When a sheet of Bi2InSe4 (space group R-3m, No. 166) (1 layer thick) is calculated with HSE06+D3(BJ), the work function Φ is 4.89 eV.
We ran DFT (PBEsol) on AlFeMnW (110) (space group F-43m, No. 216) (10.3 Å slab) and found that its work function Φ is 4.99 eV.
When Pd2Ca4N (100) (space group I4/mmm, No. 139) (7.0 Å slab) is calculated with DFT (r2SCAN), the work function Φ is 2.76 eV.
We ran hybrid DFT (HSE06) on a (10-11) film of La3Y2 (about 9 Å thick ({733} on the underlying cubic axes), with Lu for the outermost Y) and found that its work function Φ is 3.13 eV.
We ran HSE12 on the (100) surface of Y5SiSe5 (space group C2/m) (12.1 Å film) (remark: doubtful) and found that its work function Φ is 3.18 eV.
When Ga2CoIr (110) (space group P4/mmm, No. 123) (6.3 Å slab) is calculated with DFT (PBEsol), the work function Φ is 5.01 eV.
When a (001) film of Ba2Sr2Zn (about 13 Å thick (on the ordered crystal's own axes), with La for the outermost Sr) is calculated with HSE12s, the work function Φ is 2.66 eV.
When AgAu (11-20) (space group P-6m2, No. 187) (8.6 Å slab) is calculated with r2SCAN+rVV10, the work function Φ is 4.60 eV.
When ZnCo3 (11-20) (space group P-6m2, No. 187) (5.0 Å slab) is calculated with DFT (PBEsol), the work function Φ is 4.48 eV.
We ran DFT (r2SCAN) on the (11-20) surface of Nb2V2CN3 (space group P3m1) (4.3 Å film) and found that its work function Φ is 3.88 eV.
We ran TM on SnPdLa (10-10) (space group P-62m, No. 189) (6.6 Å slab) and found that its work function Φ is 2.78 eV.
We ran DFT (PBEsol) on the (001) surface plane of cerium monoxide (CeO) (space group Fm-3m, No. 225) (14.8 Å slab) and found that its work function Φ is 2.26 eV.